First-principles data

| Formula | Space group | System | Method | Remark | Result |
|---|---|---|---|---|---|
| Li3As | P63/mmc | - | HSE06@PBE | - | theoretical bandgap energy 1.25 eV |
| In2SeS | - | 2D form, uniaxial ΔL/L_0 = +4% along the in-plane direction orthogonal to a shortest lattice vector | DFT (r2SCAN) | without LO-TO splitting | top zone-centre optical mode 284 cm^-1 |
| TlIn3SbBi3 | Amm2 | +3% equibiaxial strain in (001) | DFT-LDA | - | theoretical bandgap energy 0.00 eV |
| SnW4V4Si3 | P-43m | - | DFT (PBE) | - | D(E) averaged from about 0.4 eV below to about 0.4 eV above E_F 1.004 states/eV per atom; DOS spin polarization near E_F -10.71 %; highest spin moment of any atom 1.125 μ_B |
| SnSi3O8 | P2/m | - | r2SCAN0 | - | theoretical direct gap E_g,dir 5.906 eV |
| AlGaAsSb | P3m1 | - | revPBE | - | E_form -0.24 eV atom⁻¹ |
| MnTe | P63/mmc | +2% equibiaxial strain in (11-20) | MACE-MPA-0 (machine-learned potential) | - | strain energy 2.977 meV atom⁻¹; mean in-plane stress σ_∥ (positive = tensile) 1.002 GPa |
| NbTaO5 | Pm | +1.2% equibiaxial strain in (010) | SevenNet-0+D3(BJ) (machine-learned potential) | - | volume 14.4 Å^3/atom |